Calculations on the Fe–Li complex (FeGa–LiGa) in alpha-GaN (in its lowest form at each charge) with hybrid DFT (HSE06) (remark: not checked against measurements) yield a lowest diagonal component of the elastic dipole tensor in its principal axes, for charge state -1 and a Fermi level at the valence band edge (positive if it swells the crystal) of 0.9 eV, a middle principal elastic dipole moment at charge -1, Fermi level at VBM (sign convention: positive expands the crystal) of 2.9 eV and a most positive principal value of the elastic dipole tensor for charge state -1, Fermi level pinned at the VBM (positive for an expansive defect) of 3.6 eV.
With DFT (r2SCAN), we obtain for the In–Mg complex (InHf–MgHf) in baddeleyite-type HfO2 (in its lowest form at each charge) (remark: the pair may not be bound; not checked against measurements) a lowest diagonal component of the elastic dipole tensor in its principal axes, for charge state -3 and a Fermi level at the valence band edge (positive if it swells the crystal) of 1.7 eV, a middle principal elastic dipole moment at charge -3, Fermi level at VBM (sign convention: positive expands the crystal) of 5.1 eV and a most positive principal value of the elastic dipole tensor for charge state -3, Fermi level pinned at the VBM (positive for an expansive defect) of 17.1 eV.
With DFT (r2SCAN), we obtain for the La–vacancy complex (LaAl–VO) in corundum (Al2O3) (in its lowest form at each charge) (remark: not checked against measurements) a lowest principal value of the force dipole tensor at defect charge q = 0 (positive when it dilates the crystal) of 14.4 eV, an intermediate eigenvalue of the elastic dipole tensor in charge state 0 (positive for lattice expansion) of 27.7 eV and a maximum eigenvalue of the elastic dipole tensor Pij for q = 0 (positive = expansive) of 28.2 eV.
Calculations on Sn on Si's site next to interstitial O in alpha-quartz SiO2 (space group P3221) (in its lowest form at each charge) with DFT (r2SCAN) (remark: the supercell may bias an open shell's anisotropy; not checked against measurements) yield a lowest diagonal component of the elastic dipole tensor in its principal axes, for charge state +1 and a Fermi level at the valence band edge (positive if it swells the crystal) of 0.1 eV, a middle principal elastic dipole moment at charge +1, Fermi level at VBM (sign convention: positive expands the crystal) of 5.1 eV and a most positive principal value of the elastic dipole tensor for charge state +1, Fermi level pinned at the VBM (positive for an expansive defect) of 12.6 eV.
With DD-r2SCAN, we obtain for F on C's site next to Ti on Si's site in 4H-SiC (space group P63mc) (in its lowest form at each charge) (remark: not checked against measurements) a lowest principal value of the force dipole tensor at defect charge q = 0 (positive when it dilates the crystal) of 2.1 eV, an intermediate eigenvalue of the elastic dipole tensor in charge state 0 (positive for lattice expansion) of 4.6 eV and a maximum eigenvalue of the elastic dipole tensor Pij for q = 0 (positive = expansive) of 35.5 eV.